{"compound": "Sb2SSeTe", "space_group": "C2/m", "method": "r2SCAN+D3(BJ)", "shear modulus (Hill average) [GPa]": 20.35, "Young's modulus (Hill average) [GPa]": 50.49, "Poisson's ratio (Hill average)": 0.240}
{"compound": "intermetallic Fe2Mn", "space_group": "C2/m, #12", "method": "MEAM (force field)", "shear modulus (Hill average) [GPa]": 43.37, "Young's modulus (Hill average) [GPa]": 118.5, "Poisson's ratio (Hill average)": 0.366, "longitudinal speed of sound in a polycrystal [km/s]": 5.170, "transverse speed of sound in a polycrystal [km/s]": 2.376, "elastic Debye temperature [K]": 348.1}
{"compound": "TaWSi2C4", "space_group": "P3m1, #156", "method": "PET-OMAD-S (machine-learned potential)", "shear modulus (Hill average) [GPa]": 83.49, "Young's modulus (Hill average) [GPa]": 222.3, "elastic constant C11 [GPa]": 353.8, "elastic constant C12 [GPa]": 126.4, "elastic constant C13 [GPa]": 147.4, "elastic constant C33 [GPa]": 441.2}
{"compound": "strontium superoxide (SrO4)", "space_group": "C2/c, #15", "method": "SevenNet-l3i5 (machine-learned potential)", "shear modulus (Hill average) [GPa]": 21.29, "Young's modulus (Hill average) [GPa]": 56.32, "Poisson's ratio (Hill average)": 0.323, "longitudinal speed of sound in a polycrystal [km/s]": 4.552, "transverse speed of sound in a polycrystal [km/s]": 2.329, "elastic Debye temperature [K]": 331.8}
{"compound": "YRh6Ge4 (yttrium rhodium germanide)", "space_group": "P-6m2, #187", "method": "SevenNet-0 (machine-learned potential)", "shear modulus (Hill average) [GPa]": 39.61, "Young's modulus (Hill average) [GPa]": 110.5, "elastic constant C11 [GPa]": 225.3, "elastic constant C12 [GPa]": 151.6, "elastic constant C13 [GPa]": 152.7, "elastic constant C33 [GPa]": 205.9}
{"compound": "intermetallic MoNi7", "space_group": "P-6m2, #187", "method": "EAM (force field)", "shear modulus (Hill average) [GPa]": 43.74, "Young's modulus (Hill average) [GPa]": 119.7, "elastic constant C11 [GPa]": 232.1, "elastic constant C12 [GPa]": 179.3, "elastic constant C13 [GPa]": 69.82, "elastic constant C33 [GPa]": 269.0}
{"compound": "intermetallic Pd5RhCo10", "space_group": "C222, #21", "method": "PET-OMat-S (machine-learned potential)", "shear modulus (Hill average) [GPa]": 76.56, "Young's modulus (Hill average) [GPa]": 196.2, "Poisson's ratio (Hill average)": 0.281, "longitudinal speed of sound in a polycrystal [km/s]": 5.001, "transverse speed of sound in a polycrystal [km/s]": 2.759, "elastic Debye temperature [K]": 393.0}
{"compound": "CaWMnP2 (calcium tungsten manganese phosphide)", "space_group": "I-4m2, #119", "method": "PET-OMat-S (machine-learned potential)", "remark": "doubtful: it relaxed to a cell whose proportions differ from the given one's by over 8%", "shear modulus (Hill average) [GPa]": 23.84, "Young's modulus (Hill average) [GPa]": 63.73, "elastic constant C11 [GPa]": 105.8, "elastic constant C12 [GPa]": 88.87, "elastic constant C13 [GPa]": 56.12, "elastic constant C33 [GPa]": 55.67}
{"compound": "MgSn3O4", "space_group": "P4mm", "method": "MACE-MPA-0+D3(BJ) (machine-learned potential)", "remark": "doubtful: the cell is unstable against strain in DFT", "shear modulus (Hill average) [GPa]": 18.25, "Young's modulus (Hill average) [GPa]": 48.62, "elastic constant C11 [GPa]": 102.6, "elastic constant C12 [GPa]": 85.04, "elastic constant C13 [GPa]": 26.40, "elastic constant C33 [GPa]": 40.90}
{"compound": "SrRu2S6 (strontium ruthenium sulfide)", "space_group": "P-31m, #162", "method": "DFT (PBEsol)", "shear modulus (Hill average) [GPa]": 51.15, "Young's modulus (Hill average) [GPa]": 131.1, "elastic constant C11 [GPa]": 185.3, "elastic constant C12 [GPa]": 101.9, "elastic constant C13 [GPa]": 58.82, "elastic constant C33 [GPa]": 126.4}
{"compound": "Sn2ZnN (tin zinc nitride)", "space_group": "P63/mmc, #194", "method": "r2SCAN meta-GGA", "shear modulus (Hill average) [GPa]": 20.68, "Young's modulus (Hill average) [GPa]": 56.16, "elastic constant C11 [GPa]": 94.47, "elastic constant C12 [GPa]": 66.74, "elastic constant C13 [GPa]": 47.24, "elastic constant C33 [GPa]": 86.29}
{"compound": "ZrSi5C6", "space_group": "P-4m2, #115", "method": "PET-MAD-S 1.6 (machine-learned potential)", "remark": "doubtful: the cell is unstable against strain in DFT", "shear modulus (Hill average) [GPa]": 108.8, "Young's modulus (Hill average) [GPa]": 275.3, "elastic constant C11 [GPa]": 434.6, "elastic constant C12 [GPa]": 18.17, "elastic constant C13 [GPa]": 128.3, "elastic constant C33 [GPa]": 339.6}
{"compound": "Ta2Ag9Ni", "space_group": "P4/mmm", "method": "SevenNet-0 (machine-learned potential)", "remark": "doubtful: it relaxed to a cell whose proportions differ from the given one's by over 8%", "shear modulus (Hill average) [GPa]": 19.07, "Young's modulus (Hill average) [GPa]": 54.02, "elastic constant C11 [GPa]": 128.1, "elastic constant C12 [GPa]": 92.17, "elastic constant C13 [GPa]": 103.2, "elastic constant C33 [GPa]": 112.8}
{"compound": "ordered In0.5Ga0.5Bi", "space_group": "Amm2, #38", "method": "MACE-MPA-0 (machine-learned potential)", "shear modulus (Hill average) [GPa]": 12.19, "Young's modulus (Hill average) [GPa]": 32.69, "highest zone-centre vibration of the computed cell [cm⁻¹]": 159.9, "energy relative to the I-42d order [meV/atom]": 5.420, "Poisson's ratio (Hill average)": 0.341, "longitudinal speed of sound in a polycrystal [km/s]": 2.685}
{"compound": "double perovskite LiBa2O6I", "method": "DFT-LDA", "shear modulus (Hill average) [GPa]": 60.58, "Young's modulus (Hill average) [GPa]": 152.2, "elastic constant C11 [GPa]": 157.8, "elastic constant C12 [GPa]": 77.26, "elastic constant C44 [GPa]": 79.63}
{"compound": "K2AcBiS4 (potassium actinium bismuth sulfide)", "space_group": "P2/m, #10", "method": "PET-MAD-S 1.6 (machine-learned potential)", "shear modulus (Hill average) [GPa]": 22.80, "Young's modulus (Hill average) [GPa]": 56.64, "Poisson's ratio (Hill average)": 0.242, "longitudinal speed of sound in a polycrystal [km/s]": 3.824, "transverse speed of sound in a polycrystal [km/s]": 2.231, "elastic Debye temperature [K]": 239.5}
{"compound": "ZrRhGa", "space_group": "Pnma", "method": "SevenNet-l3i5 (machine-learned potential)", "shear modulus (Hill average) [GPa]": 22.96, "Young's modulus (Hill average) [GPa]": 65.08, "energy relative to the P-62m structure [meV/atom]": 18.17, "Poisson's ratio (Hill average)": 0.417, "longitudinal speed of sound in a polycrystal [km/s]": 4.399, "transverse speed of sound in a polycrystal [km/s]": 1.657}
{"compound": "intermetallic MnNi6Zn", "space_group": "P4/mmm, #123", "method": "SevenNet-l3i5 (machine-learned potential)", "shear modulus (Hill average) [GPa]": 69.95, "Young's modulus (Hill average) [GPa]": 179.8, "elastic constant C11 [GPa]": 191.3, "elastic constant C12 [GPa]": 104.7, "elastic constant C13 [GPa]": 116.3, "elastic constant C33 [GPa]": 196.7}
{"compound": "Ag2TiCl6", "space_group": "R-3", "system": "on the lattice of Ag2ZrCl6", "method": "PET-MAD-S 1.6+D3(BJ) (machine-learned potential)", "shear modulus (Hill average) [GPa]": 6.54, "Young's modulus (Hill average) [GPa]": 16.68, "elastic constant C11 [GPa]": 19.26, "elastic constant C12 [GPa]": 8.63, "elastic constant C13 [GPa]": 6.21, "elastic constant C33 [GPa]": 31.97}
{"compound": "intermetallic Ti2Pt2In", "space_group": "P4/mbm, #127", "method": "PET-OMat-S (machine-learned potential)", "shear modulus (Hill average) [GPa]": 55.35, "Young's modulus (Hill average) [GPa]": 147.8, "elastic constant C11 [GPa]": 219.0, "elastic constant C12 [GPa]": 135.4, "elastic constant C13 [GPa]": 116.8, "elastic constant C33 [GPa]": 184.6}
{"compound": "intermetallic MnPd7", "space_group": "I4/mmm, #139", "method": "MACE-MPA-0 (machine-learned potential)", "shear modulus (Hill average) [GPa]": 52.61, "Young's modulus (Hill average) [GPa]": 140.6, "highest zone-centre vibration of the computed cell [cm⁻¹]": 210.3, "Poisson's ratio (Hill average)": 0.337, "longitudinal speed of sound in a polycrystal [km/s]": 4.460, "transverse speed of sound in a polycrystal [km/s]": 2.213}
{"compound": "ordered Cd0.4Hg0.6Te", "space_group": "I-4m2, #119", "method": "Stillinger-Weber (force field)", "shear modulus (Hill average) [GPa]": 16.51, "Young's modulus (Hill average) [GPa]": 43.85, "elastic constant C11 [GPa]": 66.61, "elastic constant C12 [GPa]": 26.68, "elastic constant C13 [GPa]": 34.04, "elastic constant C33 [GPa]": 59.11}
{"compound": "AgNaIn2S4 (silver sodium indium sulfide)", "space_group": "I-42m, #121", "method": "PET-OMat-S (machine-learned potential)", "shear modulus (Hill average) [GPa]": 14.48, "Young's modulus (Hill average) [GPa]": 39.06, "elastic constant C11 [GPa]": 52.22, "elastic constant C12 [GPa]": 39.28, "elastic constant C13 [GPa]": 35.68, "elastic constant C33 [GPa]": 62.61}
{"compound": "intermetallic Ba3LaTa4Ir4", "space_group": "I4mm, #107", "method": "PET-MAD-S 1.6 (machine-learned potential)", "shear modulus (Hill average) [GPa]": 25.42, "Young's modulus (Hill average) [GPa]": 63.34, "elastic constant C11 [GPa]": 136.8, "elastic constant C12 [GPa]": 57.82, "elastic constant C13 [GPa]": 17.68, "elastic constant C33 [GPa]": 30.41}
{"compound": "intermetallic BaPdPb3", "space_group": "I4mm, #107", "method": "PET-OMat-S (machine-learned potential)", "shear modulus (Hill average) [GPa]": 15.19, "Young's modulus (Hill average) [GPa]": 40.76, "elastic constant C11 [GPa]": 63.33, "elastic constant C12 [GPa]": 35.46, "elastic constant C13 [GPa]": 31.37, "elastic constant C33 [GPa]": 64.07}
{"compound": "intermetallic Ta2NbW5", "space_group": "Amm2, #38", "method": "PET-OMAD-S (machine-learned potential)", "shear modulus (Hill average) [GPa]": 82.13, "Young's modulus (Hill average) [GPa]": 221.6, "highest zone-centre vibration of the computed cell [cm⁻¹]": 236.8, "energy relative to the I4/mmm order [meV/atom]": 1.282, "Poisson's ratio (Hill average)": 0.349, "longitudinal speed of sound in a polycrystal [km/s]": 4.502}
{"compound": "intermetallic Hf3Ru2Ni", "space_group": "I4/mmm, #139", "system": "I4/mmm atomic arrangement with 67% mixed pairs", "method": "MACE-MPA-0 (machine-learned potential)", "shear modulus (Hill average) [GPa]": 58.06, "Young's modulus (Hill average) [GPa]": 156.6, "highest zone-centre vibration of the computed cell [cm⁻¹]": 184.0, "energy relative to the P4/mmm order [meV/atom]": 25.46, "Poisson's ratio (Hill average)": 0.348, "longitudinal speed of sound in a polycrystal [km/s]": 4.353}
{"compound": "PbSb2O6-type nickel antimonate", "method": "r2SCAN meta-GGA", "shear modulus (Hill average) [GPa]": 73.46, "Young's modulus (Hill average) [GPa]": 189.7, "elastic constant C11 [GPa]": 328.5, "elastic constant C12 [GPa]": 154.8, "elastic constant C13 [GPa]": 79.58, "elastic constant C33 [GPa]": 176.8}
{"compound": "rhombohedral holmium oxyfluoride", "method": "SevenNet-0 (machine-learned potential)", "shear modulus (Hill average) [GPa]": 60.68, "Young's modulus (Hill average) [GPa]": 157.5, "elastic constant C11 [GPa]": 223.9, "elastic constant C12 [GPa]": 94.60, "elastic constant C13 [GPa]": 88.26, "elastic constant C33 [GPa]": 185.8}
{"compound": "Sr2TeI2", "space_group": "P-3m1, #164", "method": "PET-OMat-S+D3(BJ) (machine-learned potential)", "shear modulus (Hill average) [GPa]": 9.26, "Young's modulus (Hill average) [GPa]": 23.70, "elastic constant C11 [GPa]": 35.01, "elastic constant C12 [GPa]": 11.69, "elastic constant C13 [GPa]": 12.14, "elastic constant C33 [GPa]": 22.63}
{"compound": "intermetallic MgPd5Sn", "space_group": "P4/mmm, #123", "method": "PET-OMat-S (machine-learned potential)", "shear modulus (Hill average) [GPa]": 38.42, "Young's modulus (Hill average) [GPa]": 104.1, "elastic constant C11 [GPa]": 152.8, "elastic constant C12 [GPa]": 89.32, "elastic constant C13 [GPa]": 111.4, "elastic constant C33 [GPa]": 144.3}
{"compound": "VCr2AlB4 (vanadium chromium aluminum boride)", "space_group": "Pmmm, #47", "method": "SevenNet-l3i5 (machine-learned potential)", "shear modulus (Hill average) [GPa]": 127.5, "Young's modulus (Hill average) [GPa]": 326.4, "Poisson's ratio (Hill average)": 0.280, "longitudinal speed of sound in a polycrystal [km/s]": 8.902, "transverse speed of sound in a polycrystal [km/s]": 4.920, "elastic Debye temperature [K]": 788.4}